Computed values

According to r2SCAN+rVV10, CsSr$_2$Cl$_5$ [No. 119] has a density ρ of 2.77 g/cm3, an energy above the convex hull of competing phases of 205 meV per atom and an E$_{coh}$ per atom of 4.00 eV atom⁻¹. According to r2SCAN+U, FePO4 [P-1] has a density ρ of 3.21 g/cm3 and an energy above the convex hull of competing phases of -26 meV per atom. Experiment gives FePO4 (α, trigonal, P3121) a density of 3.02 g/cm³. According to r2SCAN meta-GGA, RaNiMn$_2$O$_6$ [No. 12] has a density ρ of 5.89 g/cm3, an energy above the convex hull of competing phases of 18 meV per atom and an E$_{coh}$ per atom of 5.10 eV atom⁻¹. According to r2SCAN meta-GGA, Er$_{11}$Au$_3$ [No. 11] has a density ρ of 10.68 g/cm3 and a N(E$_F$) of 0.74 per eV per atom. According to r2SCAN+U, Ra$_2$MnSiO$_6$ [No. 164] has a density ρ of 7.39 g/cm3 and an energy above the convex hull of competing phases of 102 meV per atom. According to r2SCAN+rVV10, rock-salt ZrN [Fm-3m] has a density ρ of 7.29 g/cm3, an E$_{coh}$ per atom of 7.41 eV atom⁻¹ and a N(E$_F$) of 0.32 per eV per atom. Measurements on ZrN (Fm-3m) find a density of 7.3 g/cm³ (cubic, 293 K) and a cohesive energy of 7.52 eV per atom (NaCl type). According to r2SCAN+rVV10, CaCrCl$_6$ [No. 146] has a density ρ of 2.53 g/cm3, an energy above the convex hull of competing phases of 115 meV per atom, an E$_{coh}$ per atom of 3.49 eV atom⁻¹ and a N(E$_F$) of 0.11 per eV per atom. According to r2SCAN+rVV10, gadolinium(III) sulfide [No. 122] has a density ρ of 6.22 g/cm3, an energy above the convex hull of competing phases of 26 meV per atom and an E$_{coh}$ per atom of 5.93 eV atom⁻¹. In the lab, Gd2S3 (Pnma) shows a density of 6.14 g/cm³ (single crystal, experimental density).